First-principles data

AlInP2 in P-4m2, I_P center; DD-RSH-CAM; (2+/0) transition level above the valence band: 1.87 eV; (2+/0) transition level below the conduction band: 0.51 eV
Pb2ZrTiO6 in R3m, Ru on Zr's site; DFT (r2SCAN) (remark: the spin is unsure); number of unpaired electrons in the +4 charge state: 0.0; number of unpaired electrons in the +3 charge state: 1; number of unpaired electrons in the +2 charge state: 2; number of unpaired electrons in the +1 charge state: 3; number of unpaired electrons in the 0 charge state: 2; number of unpaired electrons in the -1 charge state: 1
Ni(iPr-amd)2 adsorbed on Al-terminated NiAl(100), iPr-amd: N,N'-diisopropylacetamidinate; detailed balance with unit sticking on optB88-vdW//rev-vdW-DF2 (remark: the same calculation in rev-vdW-DF2 missed its lab check on binding energies; an adsorbed state has a lower form, perhaps behind a barrier; some starts fell apart, so it may be short-lived); log10 of the rate constant for desorption in s⁻¹ at 200 °C: 4.7; log10 of the rate constant for desorption in s⁻¹ at 300 °C: 7.2; log10 of the rate constant for desorption in s⁻¹ at 400 °C: 9.0
amorphous indium gallium zinc oxide with an atomic ratio of In:Ga:Zn = 4:1:1, 12 Zn atoms, non-defective cell, melt-quench realization 7; DFT (r2SCAN) (remark: not checked against measurements; a learned potential made the glass); initial-state Zn 1s core-electron binding energy (CEBE) relative to the mean of all Zn atoms, averaged across the 8 with bonds to 4 O: 0.04 eV; initial-state Zn 1s core-electron binding energy (CEBE) relative to the mean of all Zn atoms, averaged across the 3 with bonds to 5 O: -0.26 eV